Calculated properties

Within HSE06, Sb$_8$Se$_3$S$_9$ (P$\bar{1}$, #2) is found to have a mean intralayer hole effective mass with the HSE06 hybrid functional of 0.74 m_e.